According to r2SCAN, Sc2AsTe (P6_3/mmc) has an α_V/3 at 300 K of 11.2 ppm/K, an average linear CTE (300–1000 K) of 11.9 ppm/K, a mean linear CTE at 300 K (full QHA) of 11.8 ppm/K, an electronic thermal expansion coefficient α_el of 0.1 ppm/K, an average Gruneisen parameter at 300 K of 1.52 and a thermal pressure coefficient at 300 K of 2.6 MPa/K.
According to r2SCAN, RhGa3 (Cmcm) has a ħω_p of 4.4 eV, a Fermi velocity v_F (rms) of 0.62 ×10⁶ m/s, a logarithmic average phonon frequency ω_log of 12 meV, a λ-weighted rms phonon frequency √⟨ω²⟩ of 15 meV, a λ⟨(ħω)²⟩ of 130 meV² and a phonon energy at which the cumulative electron-phonon coupling λ(ω) reaches half its total of 12 meV.
At the HSE06 + spin-orbit coupling level, free holes in Hf3GeO8 (P-43m) shows a maximum PF/τ at 300 K of 37 ×10¹⁰ W/(m K² s), a maximum PF/τ at 600 K of 49 ×10¹⁰ W/(m K² s) and a maximum PF/τ at 900 K of 52 ×10¹⁰ W/(m K² s).
According to r2SCAN, RbGaH2 (Pnma) (300 K) has an ω at 50% κ_ph accumulation of 41 1/cm and an ω at 90% κ_ph accumulation of 221 1/cm.